Calculations on Mo on Si's site in 3C-SiC (space group F-43m) (3C polytype, charge 0, spin 1, about Td symmetry, nucleus: Mo with 4 C at 2.03 Å, part of the defect and with the most spin) with DD-PBE0 on HSE06 geometries (remark: not checked against measurements) yield a molybdenum-95 NQCC of 0.00 MHz.
With HSE, we obtain for the point defect Mo_Ga in monoclinic Ga2O3 (charge +1, spin 1, on the Ga site with 6 O at a mean 2.00 Å, about C1 symmetry, nucleus: Mo with 6 O at 1.94 to 2.11 Å, part of the defect and with the most spin) (remark: not checked against measurements) a molybdenum-95 NQCC of 6.96 MHz and an asymmetry parameter of the electric-field-gradient (EFG) tensor of 0.53.
With PBEsol on HSE06 geometries, we obtain for the Mo_In–Al_In center in bixbyite In2O3 (charge +2, spin 1/2, on the In site with 6 O at a mean 2.18 Å and the In site with 6 O at a mean 2.19 Å, about C1 symmetry, nucleus: Mo with 6 O at 1.81 to 2.24 Å, part of the defect and with the most spin) (remark: not checked against measurements) a molybdenum-95 NQCC of -2.28 MHz.